Simulation summary

Formula  Symmetry  Case  Theory  Remark  Result
ThTe2 (thorium ditelluride)  Pnma  -  hybrid DFT (HSE06)  -  theoretical band gap 0.50 eV
NbTeSe  P-3m1  (0001) surface  r2SCAN+rVV10  -  surface energy 0.16 J/m2
Li2CuSbS4 (213) surface  I-42m  -  DFT (r2SCAN)  may be polar  surface energy 0.49 J/m2
HgZnGa3As3Se2  Pca21  -  r2SCAN+rVV10  -  theoretical band gap 0.80 eV
CsSnCl3  Pnma  (120) surface  r2SCAN+rVV10  -  surface energy 0.19 J/m2
CsCuHg2Si2Te6  P-1  -  r2SCAN+rVV10  -  net moment 0.00 μB/atom
Ca3MgTe4  R-3m  -  DD-RSH-CAM with spin-orbit coupling  -  theoretical excess of the least direct gap over the band gap by DD-RSH-CAM 0.99 eV
YWN3  Pnma  -  hybrid DFT (HSE06)  -  energy of formation -1.06 eV/atom
Ni3PdPt6B  Cmcm  -  DFT (r2SCAN)  -  shear modulus 58 GPa; Young's modulus 159 GPa
Gd2Fe2I  P6_3/mmc  -  DFT (r2SCAN)  -  energy of formation -0.45 eV/atom
KBa3TaO6  R-3c  elements: metals  DFT (r2SCAN)  -  energy of the cheapest swap of two unlike atoms 0.73 eV
Sc3O  P-3m1  -  DFT (r2SCAN)  the magnetic order is undecided  net moment 0.00 μB/atom
Y5Ni10Al2 (111) surface  Cm  nonmagnetic calculation  DFT (r2SCAN)  -  surface energy 1.71 J/m2
SnTa4O11 (11-20) surface  P6_322  -  DFT (r2SCAN)  -  surface energy 1.04 J/m2
As2SeS2  P2_1/c  -  r2SCAN+rVV10  -  shear modulus 15 GPa; Young's modulus 37 GPa
Rh5CuIn6 (010) surface  Pmmn  -  r2SCAN+rVV10  -  surface energy 1.36 J/m2